Task: estimate the ωB97M-V/SMD//B3LYP-D4 result for the aqueous cleavage of the Si-N bond of Si(SiH3)3-NHSiH3 (a cluster model of silicon-rich nitride) by acid hydrolysis with H3O⁺ (3 further explicit waters, etchant at 1 mol/L, associative path) (remark: this method missed its lab check; in ωB97M-V/SMD it lies below a neighboring minimum, so is no barrier from that side).
Answer: Gibbs energy of the second transition state relative to the separated reactants (Si-N breaks and H transfer, 25 °C) 29.7 kJ/mol

Q: What does r2SCAN+rVV10 give for the InP(110)-supported Bi_6 cluster (bare support) (unreacted with the surface) (remark: this method missed its lab check; the flat form isn't level)?
A: The energy of the heaped or upright form less the flat-lying form is -0.34 eV.

Task: estimate the RPBE//rev-vdW-DF2 result for CH3(ads) on Rh(111) with an initial EtCp coverage of 1.9 per nm² (1.57 nm² cell) (remark: the same calculation in rev-vdW-DF2 missed its lab check on clean surfaces).
Answer: adsorption energy (negative if bound) -1.28 eV

Task: estimate the ωB97X-D3(BJ) result for the gas-phase reaction Mo(MeCp)(CO)(NO) + C6H5OH → MoH(OC6H5)(MeCp)(CO)(NO) (second reactant: a molecular model of a phenolic hydroxyl; surface modeled: an oxidised carbon mask, or a resist).
Answer: activation entropy at 298 K and 1 bar (from separated reactants, singlet path) -189.6 J/(mol K) and zero-point contribution to the activation enthalpy (from separated reactants, singlet path) -9.4 kJ/mol

Q: What does r2SCAN + T-matrix and Boltzmann transport give for Al on Si's site in β-Si3N4 [P63/m] (neutral, 1 unpaired electron, averaged over directions) (remark: this method missed its lab check; leaves out scattering by the defect's spin or reorientation; this method makes the pure crystal's conductivity far too high; sensitive to a small gap between the defect's levels)?
A: The lattice thermal conductivity at 300 K (1e17 defects/cm³) is 205 W/(m K), the lattice thermal conductivity at 300 K (1e18 defects/cm³) is 203 W/(m K), the lattice thermal conductivity at 300 K (1e19 defects/cm³) is 187 W/(m K), the lattice thermal conductivity at 300 K (1e20 defects/cm³) is 124 W/(m K) and the lattice thermal conductivity at 300 K (1e21 defects/cm³) is 51.2 W/(m K).

Q: What does transition-state theory with Eckart tunneling on r2SCAN-D4//ωB97X-D3(BJ) give for gas-phase ligand exchange between B(CH3)3 and SiH3N(CH3)2 to give B(CH3)2(N(CH3)2) and SiH3CH3 (remark: not checked against measurements)?
A: The log10 of the rate constant in cm³ molecule⁻¹ s⁻¹ (100 °C, high-pressure limit) is -29.5, the log10 of the rate constant in cm³ molecule⁻¹ s⁻¹ (200 °C, high-pressure limit) is -26.7, the log10 of the rate constant in cm³ molecule⁻¹ s⁻¹ (300 °C, high-pressure limit) is -24.9 and the log10 of the rate constant in cm³ molecule⁻¹ s⁻¹ (400 °C, high-pressure limit) is -23.6.

Q: What does ωB97M-V/SMD//B3LYP-D4 give for the aqueous cleavage of the Si-N bond of Si(OPO(OH)2)(OH)2-NHSiH3 (a cluster model of nitride in phosphoric acid) by two HF (3 further explicit waters, etchant at 1 mol/L, its parts already together, an alternative to the lowest path found, associative path) (remark: this method missed its lab check; ωB97M-V's Si-N barriers are far below those from measured etch rates)?
A: The Gibbs energy barrier at 25 °C (largest rise from the reactants or any minimum reached first) is 30.8 kJ/mol.

Task: estimate the r²SCAN result for Hf0.5Zr0.5O2:Be (Pca2₁, 3.12% cation-site substitution, 1.56% of O sites vacant for charge balance) ((111) film at -2% biaxial strain, one quasi-random Zr16Hf15BeO63 cell, uniform polarization reversal with oxygen crossing the cation planes, through Pbcm) (remark: the same calculation in r2SCAN+rVV10 missed its lab check; real films switch at far lower fields).
Answer: intrinsic coercive field from the path's steepest slope (forward) 15.4 MV/cm and intrinsic coercive field from the path's steepest slope (backward) 16.7 MV/cm

Task: estimate the PW6B95-D3(BJ)//ωB97X-D3(BJ) result for the gas-phase silylation of the 1,5-cyclooctadiene complex Pt(CH3)2(cod) with SiHCl3 to Pt(SiCl3)(CH3)(cod) + CH4 (cod: 1,5-cyclooctadiene) (remark: not checked against measurements).
Answer: transition-state enthalpy at 298 K (relative to the separated reactants, singlet path, step 1 of 2) 55.7 kJ/mol

Q: What does r2SCAN ΔSCF give for Al on Sc's site next to F on O's site in cubic Sc2O3 [Ia-3] (charge +1, on the Sc site with 6 O at 2.12 Å, atom: Al with 5 O at 1.85 to 1.94 Å and 1 F at 2.29 Å, part of the defect) (remark: such values missed their lab check, which had only other elements)?
A: The core-level Al 2p binding-energy shift (relative to Al on Sc's site at charge 0) is 0.40 eV, the initial-state part of the Al 2p shift (relative to Al on Sc's site at charge 0) is 0.35 eV and the final-state (screening) part of the Al 2p shift (relative to Al on Sc's site at charge 0) is 0.05 eV.

Task: estimate the rev-vdW-DF2 result for the reaction HfCp2Cl* → HfCpCl* + (Cp)* on Hf/N-terminated HfN(100).
Answer: Hf-C distance in the transition state (breaking bond) 2.98 Å, magnitude of the transition state's imaginary frequency (rigid slab) 85 cm-1, net Bader charge on the adsorbate in the transition state -0.90 e and zero-point correction to the forward barrier 0.04 eV

Q: What does r2SCAN on HSE06 geometries give for the (C_Si–C_Si) defect complex in 3C-silicon carbide (3C polytype, charge +1, spin 1/2, about Cs symmetry, nucleus: C with 3 C at 1.52 to 1.53 Å, part of the defect, 2.69 Å from the atom with the most spin) (remark: in a test radical the isotropic part was over 25% off the all-electron value)?
A: The isotropic ¹³C hyperfine coupling a is 2.67 MHz and the axial ¹³C hyperfine coupling b (A∥ = a + 2b) is -3.04 MHz.

Q: What does LAK on r2SCAN geometries give for a Zn atom (bonded to 4 O; 3.57 Å from the defect) at an O vacancy holding one H (charge -1; as H on metal; the missing O was bonded to 1 In and 3 Zn; nearest metals Zn at 1.8 Å, Zn at 2.0 Å, Zn at 2.2 Å, In at 2.7 Å and Zn at 3.0 Å) in non-crystalline In-Zn oxide of metal composition In:Zn = 1:5 (remark: such values missed their lab check; a learned potential made the glass; it may ionize in a larger cell; metals trap two of the electrons, and in HSE06 such forms are almost never as stable as charge +1; includes a lasting rearrangement of the glass)?
A: The quadrupole coupling C_Q of ⁶⁷Zn is 15.2 MHz.

Q: What does r²SCAN give for the (O_i–W_In) defect complex in bixbyite indium oxide [Ia-3] (charge +1, C1 symmetry, atom: the defect's O, with 1 W, 2 In and 4 O as neighbours)?
A: The single-atom (Einstein) wavenumber (stiffest axis, with all other atoms held) is 755 cm-1, the single-atom (Einstein) wavenumber (middle axis, with all other atoms held) is 505 cm-1 and the single-atom (Einstein) wavenumber (softest axis, with all other atoms held) is 286 cm-1.

Q: What does HSE give for V_N defect in the interface region of HfO2 on GaN(0001) (6.2 Å into the GaN from interface 2, the N face, (000-1), of GaN against HfO2, total charge +2, reaction: H in the N vacancy → the vacancy + H on a nearby anion) (remark: one path at one site in one model; an end point may not be fully relaxed; a higher saddle may be missing; not checked against measurements)?
A: The forward barrier is 2.26 eV.

Task: estimate the LDA on r2SCAN+rVV10 geometries result for Sr in place of Hf at the head-to-tail 90° domain wall on (011) in polar orthorhombic (Pca21) HfO2 (a twin that exchanges b and c, by the operation (a,c,b), charge -2, defect at (0, 0, 0) of the non-polar parent's cell, one defect per 74 Å² of wall, wall moving with oxygen staying in its cation tetrahedron) (remark: not checked against measurements).
Answer: barrier for the same area of wall without the defect 0.088 eV

Q: What does HSE give for a Na_Ga center in alpha-gallium oxide [R-3c] (remark: this charge state isn't settled)?
A: The distance from the Na atom to its nearest neighbour, O (charge +4) is 2.04 Å and the displacement of the Na atom from the lattice site (charge +4) is 0.49 Å.

Task: estimate the r2SCAN ΔSCF on r2SCAN+rVV10 geometries result for an O atom (in ClO2W; bonded to W, and to Cu of the surface; one of 2 alike) of reacted WO2Cl2 (split into ClO2W (on Cu) and Cl (on Cu)) on bare Cu(111) (coverage 1.14 per nm²) (remark: its lab check passed, but had no case like this; other products may be lower).
Answer: core-level O 1s binding energy (from the Fermi level, calibrated to one measured line) 530.21 eV

Q: What does r²SCAN give for an O atom (bonded to 2 Ga and 1 Zn; 2.33 Å from the defect) at an O vacancy with one H 2.7 Å away (charge -1; as H on metal; the missing O was bonded to 1 In, 1 Ga and 1 Zn; the metals nearest to the vacant site are In at 1.3 Å, Ga at 1.6 Å, Zn at 2.7 Å, In at 3.1 Å and Ga at 3.4 Å) in amorphous InGaZnO4 (cooled at 270 K/ps) (remark: such values missed their lab check; a learned potential made the glass; metals trap two of the electrons, and in HSE06 such forms are almost never as stable as charge +1)?
A: The quadrupole coupling C_Q of ¹⁷O is 3.67 MHz and the field-gradient asymmetry η is 0.50.

Q: What does r2SCAN+rVV10//rev-vdW-DF2 give for CH3OH adsorbed on Mo(110) precovered with 5.3 Cl per nm² (1.12 nm² cell) (remark: the same calculation in rev-vdW-DF2 missed its lab check on clean surfaces)?
A: The adsorption energy (negative if bound) is -0.78 eV and the change in adsorption energy from the clean surface (positive if weaker) is 0.18 eV.

Task: estimate the LC-ωPBE result for an AsGaIn≡As• centre near the interface of Al2O3 on As-terminated In0.5Ga0.5As(001) (1.4 Å into the In0.5Ga0.5As from interface 2, the lower As-terminated (001) face of In0.5Ga0.5As against Al2O3, total charge 0, reaction: As• + H2 → As-H + H) (remark: one path at one site in one model; the dangling bond's spin starts on another atom; not checked against measurements).
Answer: reaction energy from separated reactants to separated products 1.37 eV

Task: estimate the LC-ωPBE-D3(BJ)/SMD//B3LYP-D4 result for F⁻ attack on a ScF2(H2O)-OSc(OH)2(H2O) cluster representing Sc2O3 with Sc–O bond rupture in aqueous medium (3 further explicit waters, etchant at 1 mol/L, a path on which the metal first binds the new group) (remark: this method missed its lab check; includes the metal's uptake of water; the metal may hold too few waters; forms with a further bridge, which can be much lower, were left out).
Answer: Gibbs energy of the reactant complex relative to the separated reactants (25 °C) -56.0 kJ/mol, Gibbs energy of the first intermediate relative to the separated reactants (with the bond whole and a new group other than water on the metal, 25 °C) -85.2 kJ/mol, Gibbs energy of the second transition state relative to the separated reactants (2 H transfers, 25 °C) -42.6 kJ/mol, Gibbs energy of the second intermediate relative to the separated reactants (with the bond whole and a new group other than water on the metal, 25 °C) -47.5 kJ/mol and Gibbs energy of the third transition state relative to the separated reactants (Sc-O breaks, 25 °C) -37.4 kJ/mol

Task: estimate the HSE result for Au on Ge's site in diamond-cubic Ge [Fd-3m] (in its lowest form at each charge) (remark: the spin is unsure).
Answer: transition level above valence band (+1/0) 0.07 eV, pressure coefficient of the transition level's height above the valence band (+1/0) 6 meV/GPa and pressure coefficient of the transition level's depth below the conduction band (+1/0) 44 meV/GPa
In experiments on Ge (Fd-3m), the defect level above the valence band is 0.053 eV (for Au, donor).

Task: estimate the GGA-PBEsol result for a single Nb adatom on Ta(110) (remark: the same calculation in r2SCAN+rVV10 missed its lab check on barriers; functionals disagree on its spin).
Answer: hopping diffusion barrier in the easiest direction 0.443 eV

Task: estimate the DFT-LDA result for rock salt ZnO with Co on 4.17% of the cation sites (stress-free, one quasi-random Zn46Co2O48 cell) (remark: not checked against measurements).
Answer: lattice constant a 4.210 Å

Q: What does binary-encounter-Bethe (BEB) theory on G0W0 levels//ωB97X-D3(BJ) give for gaseous GeHMe2Cl (name: chlorodimethylgermane) (remark: not checked against measurements)?
A: The electron-impact ionization rate coefficient (Maxwellian electrons, kT = 2 eV) is 2.6e-16 m³/s, the electron-impact ionization rate coefficient (Maxwellian electrons, kT = 3 eV) is 2.5e-15 m³/s, the electron-impact ionization rate coefficient (Maxwellian electrons, kT = 5 eV) is 1.8e-14 m³/s and the electron-impact ionization rate coefficient (Maxwellian electrons, kT = 10 eV) is 9.7e-14 m³/s.

Task: estimate the GGA-PBEsol result for a (311) slab of tungsten [Im-3m] (unreconstructed, vicinal to (211)) (remark: not checked against measurements).
Answer: surface energy 4.1 J/m2
When W (Im-3m) is measured, the mean surface energy is 2.9 J/m².

Q: What does harmonic transition-state theory on rev-vdW-DF2 give for the surface reaction cyclo[CH2CH2CH2CH2CH2CH2]* -> cyclo[CH2CH2CH2CH2CH2CH]* + H* on the (131) face of C54 TiSi2, Si/Ti-terminated, in the a < b < c setting (remark: this method missed its lab check on barriers)?
A: The log10 of the forward rate constant in s⁻¹ (200 °C) is 4.5, the log10 of the forward rate constant in s⁻¹ (300 °C) is 5.9, the log10 of the forward rate constant in s⁻¹ (400 °C) is 6.8, the log10 of the backward rate constant in s⁻¹ (300 °C, per site at unit coverages) is 7.7 and the log10 of the reaction probability per collision from the gas (300 °C) is -3.2.

Task: estimate the GGA-PBEsol result for the band of the O-H stretch of weakly hydrogen-bonded OH bonded to Al and Si (one mode per cell) at the reacting site after the step O-SiMe3* + AlMe2(OiPr) → O-AlMe(OiPr)* + SiMe4 (earlier: SiMe3(NMe2) binds at O-H and loses NMe2 as HNMe2) on α-cristobalite SiO2(101) surface with 4.9 single silanol groups per nm² (1.6 nm² cell) (remark: not checked against measurements; the product may have lower forms).
Answer: infrared intensity (per cell, field normal to the surface) 0.3 km/mol

Task: estimate the r2SCAN with semicore states result for a Ga atom (bonded to 4 O at 1.81 to 1.92 Å) (the 4th highest in coupling of 6 such) in amorphous Ga-Zn oxide (Ga:Zn = 1:1) (defect-free, quenched sample 3) (remark: such values missed their lab check; a learned potential made the glass).
Answer: quadrupole coupling C_Q of ⁷¹Ga -18.1 MHz

Q: What does LAK on r2SCAN geometries give for a Ga atom (bonded to 5 O; 3.84 Å from the defect) at an O vacancy holding one H (charge +1; as H on metal; the missing O was bonded to 3 Ga; nearest metals Ga at 1.7 Å, Ga at 1.8 Å, Ga at 2.6 Å, Ga at 3.3 Å and Ga at 3.4 Å) in amorphous Ga-Zn oxide (Ga:Zn = 5:1) (remark: such values missed their lab check; a learned potential made the glass; includes a lasting rearrangement of the glass)?
A: The quadrupole coupling C_Q of ⁷¹Ga is 6.4 MHz.

Task: estimate the RPBE//rev-vdW-DF2 result for Al(N(CH3)2)2Cp adsorbed on Al/Cu-terminated η2-CuAl(001) (axes b < c < a) (remark: the same calculation in rev-vdW-DF2 missed its lab check; an adsorbate's ring lies on the surface, and has nearly left its metal).
Answer: formation energy (against Al(N(CH3)2)2Cp(g)) -1.01 eV and formation energy (against Al(s), CH4(g), NH3(g) and H2(g)) 9.96 eV